Computed values

SevenNet-l3i5 (machine-learned potential) gives TiZrB2 (titanium zirconium boride) (space group No. 38) a formation energy per atom of -0.72 eV per atom.
r²SCAN gives Fr2RbK3H6 (space group Cm) a formation energy per atom of -0.23 eV per atom.